{"formula": "clean (001) surface of C54-TiSi₂", "case": "MoO2Cl2 adsorbed on a full inhibitor layer of ethanol (bound by EtOH → C2H5O* + H*; 5.1 per nm²), in-plane cell area 1.57 nm²", "xc": "transition-state theory on r2SCAN+rVV10", "remark": "not checked against measurements; it binds more strongly between the inhibitors; rates may be too high at low temperature; the slab has a lower form; with estimated vibrations", "log10 of the rate coefficient for molecular desorption in s⁻¹ at 250 °C": 12.4}